Simulation summary

Compound  Symmetry  System  Theory  Remark  Result
niobium trialuminide  I4/mmm  D0₂₂, compression along [100] with every stress except the axial one relaxed  r2SCAN  -  lowest phonon frequency (over a small supercell's wavevectors without the translations, negative if imaginary, at 8% compressive strain) 3.86 THz; lowest phonon frequency (over a small supercell's wavevectors without the translations, negative if imaginary, at 10% compressive strain) 2.78 THz
Ir(111), with a quarter layer of O in fcc hollows (2×2)  -  C atom (in C3H9AlN; bonded to 3 H and N; one of 3 alike) of reacted AlH3(NMe3) (split into C3H11AlN (on Ir and O) and H (on Ir)), coverage 0.98 per nm²  r2SCAN+rVV10  other products may be lower  bond length C-H 1.09 Å; bond length C-N 1.49 Å; height above the adsorbate-free surface's top heavy atom 2.8 Å
4H-SiC  P63mc  P on Si's site next to a vacancy of C, on the hexagonal site of Si and the quasi-cubic site of C, net spin 0 μB at charge +3 and 1 μB at charge +2, in a metastable form at charge +2  HSE06  the pair isn't bound at some charges; such values missed their lab check  relaxation energy (charge +3, from the geometry of charge +2) 0.51 eV; Huang Rhys factor (charge +3, from the geometry of charge +2) 14; effective phonon energy (charge +3, along the +3/+2 configuration coordinate) 32 meV; relaxation energy (charge +2, from the geometry of charge +3) 0.53 eV; Huang Rhys factor (charge +2, from the geometry of charge +3) 14; effective phonon energy (charge +2, along the +3/+2 configuration coordinate) 34 meV
wurtzite gallium nitride  P6₃mc  In–Mn complex (In(Ga)–Mn(Ga)), spin-5/2 center with charge -1, near-Cs symmetry  DD-PBE0 on HSE06 geometries  -  net spin on all the Ga atoms 0.12 electrons; net spin on all the In atoms 0.01 electrons; net spin on all the Mn atoms 4.51 electrons; net spin on all the N atoms 0.36 electrons
unmodified RuAl (110) surface  -  ordered monolayer of the carboxylic acid C19H38O2 (R-COOH → RCOO* + ½ H2, R = octadecyl), Γ = 3.19 molecules nm⁻², 2/cell  r2SCAN+rVV10 on rev-vdW-DF2 geometries  this kind of calculation missed its lab check; r2SCAN+rVV10's magnetism here may be an artefact; such changes were mostly too negative  change in work function on coating -1.09 eV
H_O (one H on an O site) in amorphous In-Al-Zn oxide with In:Al:Zn = 3:1:2  -  averaged across sites  DD-PBE0 + transition-state theory with r2SCAN prefactors  a learned potential made the glass; not checked against measurements; in r2SCAN it would probably ionise first at some sites  log10 of the lowest-barrier hop's rate per second (charge +1, H moves among the metals, at 100 °C) -5.1; log10 of the lowest-barrier hop's rate per second (charge +1, H moves among the metals, at 250 °C) 0.2; log10 of the lowest-barrier hop's rate per second (charge +1, H moves among the metals, at 400 °C) 3.1
decomposition of Si₃H₈* to SiH₃SiHSiH₃* + H* over Co/Si-terminated CoSi(100) in the presence of preadsorbed atomic chlorine (8.5 atoms/nm²)  -  surface cell area 1.17 nm²  rev-vdW-DF2  not checked against measurements; the surface itself rearranges; it may split as it lands; the layer rearranges into a higher form than its reference, and a lower one may exist  reaction energy (each species adsorbed separately) 0.26 eV
the aqueous cleavage of the Hf-O bond of Hf(OH)2F-OHf(OH)3 (a cluster model of HfO2) by H2O2 (keeping its O-O bond)  -  3 further explicit waters, etchant at 1 mol/L, a path on which the metal first binds the new group  PBE0-D3(BJ)/SMD//B3LYP-D4  this method missed its lab check; includes the metal's uptake of water; the metal may hold too few waters; forms with a further bridge, which can be much lower, were left out  Gibbs energy of the third intermediate relative to the separated reactants (with the bond whole and a new group other than water on the metal, 25 °C) -102.3 kJ/mol; Gibbs energy of the fourth transition state relative to the separated reactants (Hf-O breaks, 25 °C) -46.6 kJ/mol; Gibbs energy of the product complex relative to the separated reactants (25 °C) -71.5 kJ/mol
a-InGaZnO (In:Ga:Zn = 3:2:1)  -  O atom (bonded to 2 In, 1 Ga and 1 Zn at 1.83 to 2.20 Å), defect-free, melt-quenched sample 4  r2SCAN  such values missed their lab check; a learned potential made the glass  quadrupole coupling C_Q of ¹⁷O -2.78 MHz; field-gradient asymmetry η 0.07
monoclinic ZrO2  P21/c  Ge on Zr's site next to Ge on Zr's site, charge 0  r2SCAN  such values missed their lab check  initial-state O 1s binding-energy shift from the perfect crystal (one atom 4.5 Å from the defect's centre) -0.55 eV
Cu(acac)2/O₃ thermal ALD process for Cu on Cu(111)  -  doses: 10 Pa for 2 s then 100 Pa for 10 s, with 5 s purges, acac: acetylacetonate  a mean-field microkinetic model on rev-vdW-DF2 (worse than guessing on published processes)  this model missed its lab check; the growth of metal is probably false, as such processes give oxides; the precursor already loosens a ligand as it lands; the model has no sink for the precursor's carbon, so any that stays limits growth; saturation is unsure, as dense layers rebuild the surface; the precursor may go on decomposing, so the real window may end far lower; the film may be impure  lowest temperature of the ALD window (scanned from 50 to 400 °C) 75 °C
wurtzite aluminum nitride  P6₃mc  Li–O complex (Li(Al)–O(N)), charge +1, spin 1, about Cs symmetry, nucleus: O with 3 Al at 1.87 to 1.88 Å and 1 Li at 1.94 Å, part of the defect, 3.45 Å from the atom with the most spin  HSE06  -  principal ¹⁷O hyperfine value (smallest in size) -0.08 MHz; principal ¹⁷O hyperfine value (middle in size) 0.25 MHz; principal ¹⁷O hyperfine value (largest in size) 0.79 MHz; core-polarization part of the isotropic ¹⁷O hyperfine coupling 0.24 MHz
CuAu-I ordered InGaAs2  P-4m2  Ca migration by the interstitial mechanism, an ordered alloy, path: the lowest for long-range travel within one plane, charge +2  PBEsol  not checked against measurements  migration barrier 1.16 eV
amorphous ternary oxide containing indium and gallium in a mole ratio of 1 to 2  -  Ga atom (bonded to 5 O; 2.67 Å from the defect) at interstitial H (charge -1; as a hydroxyl; nearest metals Ga at 2.4 Å, In at 2.6 Å, Ga at 2.7 Å, Ga at 2.8 Å and Ga at 3.1 Å)  LAK on r2SCAN geometries  such values missed their lab check; a learned potential made the glass; metals trap two of the electrons, and in HSE06 such forms are almost never as stable as charge +1; includes a lasting rearrangement of the glass  quadrupole coupling C_Q of ⁷¹Ga 20.5 MHz
the reaction Ni(dmap)2* → Ni(CH3N(CH3)CH2C(CH3)O)(dmap)* + H* on Ni/Si-terminated NiSi(111) precovered with 2.6 Si per nm²  -  1.54 nm² cell, dmap: 1-dimethylamino-2-propoxide  rev-vdW-DF2  this method missed its lab check on clean surfaces' barriers; the barrier may be too high, as the path starts above the reactants' lowest state; the clean surface was searched harder than the layer; it binds differently on the clean surface  energy of the transition state less that on the clean surface, both relative to the gas 2.04 eV
amorphous In-Ga-Zn oxide (In:Ga:Zn = 3:1:1)  -  O atom (bonded to 4 In at 2.12 to 2.36 Å), defect-free, quenched sample 5  r2SCAN  such values missed their lab check; a learned potential made the glass  quadrupole coupling C_Q of ¹⁷O 3.30 MHz; field-gradient asymmetry η 0.58
monoclinic ZrO₂ of space group P21/c doped with Y (12.5% of cation sites) and Si (6.25% of cation sites), compensated by vacancies on 3.12% of O sites  -  σ = 0, single SQS configuration, Zr₂₆Y₄Si₂O₆₂  r2SCAN  not checked against measurements; the monoclinic phase is strongly distorted  mean optical permittivity 4.51
a-InGaZnO (In:Ga:Zn = 2:1:3)  -  O atom (bonded to 2 In and 2 Zn; 2.54 Å from the defect) at two interstitial H from a split H2 (charge 0; as one H on metal and a hydroxyl; the metals nearest to either H are Zn at 1.7 Å, Zn at 1.8 Å, Zn at 2.2 Å, In at 2.6 Å and In at 2.8 Å)  HSE06 on r2SCAN geometries  such values missed their lab check; a learned potential made the glass  quadrupole coupling C_Q of ¹⁷O 2.05 MHz
the gas-phase ligand exchange Cu(dmap)2 + AlCl3 → Cu(dmap)Cl + Al(dmap)Cl2  -  dmap: 1-dimethylamino-2-propoxide  transition-state theory with Eckart tunneling on r2SCAN-D4//ωB97X-D3(BJ)  not checked against measurements; in ωB97M-V at 300 °C it's limited by collisions, so only an upper bound; overstated, as the saddle lies below the reactants; the pair may be trapped as a complex  log10 of the rate constant in cm³ molecule⁻¹ s⁻¹ (100 °C, high-pressure limit) -9.6; log10 of the rate constant in cm³ molecule⁻¹ s⁻¹ (200 °C, high-pressure limit) -9.6; log10 of the rate constant in cm³ molecule⁻¹ s⁻¹ (300 °C, high-pressure limit) -9.5; log10 of the rate constant in cm³ molecule⁻¹ s⁻¹ (400 °C, high-pressure limit) -9.5
shorted capacitor of polar (Pca21) Hf0.5Zr0.5O2 (001) on Ti-ended TiN(111) and under Mo(110)  -  8 cation planes thick, ordered alloy, rock-salt TiN and bcc Mo strained to fit the film, abrupt single-domain model, polarization counted from cubic fluorite, polarized away from the top interface  PBEsol with a finer k-mesh on r2SCAN+rVV10 geometries  the same calculation in HSE06 missed its lab check; the film became distorted at an interface  electron barrier (interface that the polarization points away from) 1.28 eV; electron barrier (interface that the polarization points toward) 0.29 eV; hole barrier (interface that the polarization points away from) 2.72 eV; hole barrier (interface that the polarization points toward) 3.70 eV
interstitial N at the coincidence interface of C54 TiSi2(001) with N-terminated TiN(111)  -  one solute atom per 1.38 nm², matched at 7:19 surface cells, rotated by 4.2°, TiN strained by -3.1% and -3.6%, with a the shortest axis and c the longest  r2SCAN  this method missed its lab check; an idealized interface, with no sites tried inside the TiN; may depend strongly on the coverage; the host has moments that may be an artifact; the conductor would break within itself first; the fracture surfaces are metastable  Rice-Wang change in the work of separation per solute atom (negative if embrittling) (solute on the TiN fracture surface) 1.51 eV; change in the work of separation per area (solute on the TiN fracture surface) 0.18 J/m²
a-InGaZnO (In:Ga:Zn = 2:1:2)  -  In atom (bonded to 5 O; 2.42 Å from the defect) at an O vacancy with one H 3.5 Å away (charge -1; as H on metal; the missing O was bonded to 1 In, 1 Ga and 1 Zn; the metals nearest to the vacant site are Zn at 1.7 Å, In at 1.9 Å, In at 2.4 Å, Zn at 3.3 Å and In at 3.4 Å)  HSE06 on r2SCAN geometries  such values missed their lab check, which had only other elements; a learned potential made the glass; it may ionize in a larger cell; metals trap two of the electrons, and in HSE06 such forms are almost never as stable as charge +1  quadrupole coupling C_Q of ¹¹⁵In 273 MHz
anatase TiO2  I41/amd  N on O's site next to N on O's site, charge +2, Ci but nearly C2h symmetry, local vibrational mode: the only one, mainly a stretch of N-N  r2SCAN  its lab check passed, but had no case like this  isotope shift of the harmonic wavenumber (¹⁵N in place of ¹⁴N at both of the defect's N) -52.8 cm-1
alpha-alumina  -  Pt at the Al position, charge -1, spin 1, about C3 symmetry, nucleus: Pt with 6 O at 2.09 to 2.22 Å, part of the defect and with the most spin  HSE06  transition-metal guests' couplings missed their lab check; the orbital term is left out, and may be large  axial ¹⁹⁵Pt hyperfine coupling b (A∥ = a + 2b) -24.9 MHz
the reactant complex of the gas-phase ligand exchange ReF6 + AlH3 → ReHF5 + AlH2F  -  doublet  PW6B95-D3(BJ)//ωB97X-D3(BJ)  not checked against measurements; strong spin-orbit coupling is left out  enthalpy at 298 K relative to the separated reactants -26.9 kJ/mol
purple plague  Fm-3m  Ta diffusion via vacancies, replacing aluminum, with an aluminum-site vacancy as its partner  RPBE on r2SCAN geometries  not checked against measurements; activation energies built on it missed their lab check  migration barrier (in all three dimensions) 1.53 eV; top of the highest hop in which the guest moves (above the lowest guest-vacancy pair) 1.53 eV
a-InGaZnO (In:Ga:Zn = 2:3:1)  -  Ga atom (bonded to 5 O; 3.98 Å from the defect) at an O vacancy holding one H (charge +1; as H on metal; the missing O was bonded to 1 In, 1 Ga and 1 Zn; nearest metals In at 1.7 Å, Zn at 2.1 Å, Ga at 2.4 Å, In at 3.2 Å and In at 3.4 Å)  HSE06 on r2SCAN geometries  such values missed their lab check; a learned potential made the glass; includes a lasting rearrangement of the glass; the sign means little, as η is near 1  quadrupole coupling C_Q of ⁷¹Ga -19.7 MHz
β-Ga2O3  C2/m  F on O's site, threefold (two octahedral Ga neighbors) O site, charge +1  HSE06 (partly with r2SCAN force constants) + T-matrix  not checked against measurements; the defect's scattering is probably a little low; a charged defect's resonance can depend on the cell's size  lowest resonant phonon-scattering frequency (sharp or broad, from the scattering phase shifts) 6.3 THz
hydrolytic cleavage of the silicon–nitrogen bond of the SiCN model compound SiF₃-N(CH₃)₂ facilitated by aqueous H₃PO₄  -  3 additional explicit water molecules, 1 M etchant, associative mechanism  r2SCAN-D4/SMD//B3LYP-D4  this method missed its lab check; rough, as its top isn't a saddle; ωB97M-V's Si-N barriers are far below those from measured etch rates  Gibbs energy barrier at 25 °C (largest rise from the reactants or any minimum reached first) 59.2 kJ/mol; log10 of the Eyring rate per bond in s⁻¹ (25 °C, 1 mol/L of etchant) 2.4
additional Cl atom in a-TiSi  -  in one cell, at the highest saddle of the easiest endless path, with nearby atoms Ti 2.22, Ti 2.43, Si 2.53, Ti 2.75 Å away, without zero-point energy  RPBE on rescaled r2SCAN geometries  not checked against measurements; a saddle's energy may be too low, if the glass itself settled; a most stable site has a host atom moved to another place, and a lower one may have been missed; an unconverged hop may be higher; for H in metallic glasses such barriers are mostly above the measured ones; a learned potential made the glass  activation energy of diffusion 2.08 eV
a-HfOF₂  -  reaction Hf* + 4 F* + PMe3(g) → Hf vacancy + HfF4(PMe3)(g) at a top Hf atom (originally bonded to 6 F), 1.39 nm² surface cell  rev-vdW-DF2//r2SCAN+rVV10  not checked against measurements; one site of one small amorphous model  overall reaction energy per atom removed 1.40 eV
polar orthorhombic (Pca21) ZrO2 with Ti on 12.5% of the cation sites  -  clamped to the polar phase's (111) plane at -2% biaxial strain, in its own lowest orientation, one quasi-random Zr28Ti4O64 cell  r2SCAN+rVV10  -  volume per cation site 32.50 Å³; mean in-plane stress (positive if tensile) -7.5 GPa